PBEsol at r2SCAN's lattice run on polar orthorhombic HfO2 in Pca21, #29, defect pair of magnesium incorporated on the hafnium sublattice and carbon incorporated on the oxygen sublattice (MgHf–CO), q = -1, 3-coordinate O site, point group C1 finished: carbon–oxygen bond distance in the defect center = 1.407 angstrom
r2SCAN+rVV10 run on α-cristobalite SiO2(101) with 4.9 single silanols per nm², C atom (in C2CoNO3; bonded to O and Co; one of 2 alike) of the adsorbed product of the step Co(CO)3(NO) → Co(CO)2(NO)* + CO, coverage 0.61 per nm² (remark: the product may have lower forms) finished: C–O bond length = 1.14 angstrom, C–Co bond length = 1.77 angstrom, Δz above the uppermost heavy atom of the adsorbate-free surface = 2.7 angstrom
r2SCAN+rVV10 run on bare Cu(111), C atom (bonded to O and Ni, and to Cu of the surface; one of 3 alike) of intact adsorbed Ni(CO)4, coverage 1.14 per nm² finished: C–O bond length = 1.16 angstrom, C–Ni bond length = 1.95 angstrom, C(adsorbate)-Cu(surface) bond distance = 1.95 angstrom, Δz above the uppermost heavy atom of the adsorbate-free surface = 2.0 angstrom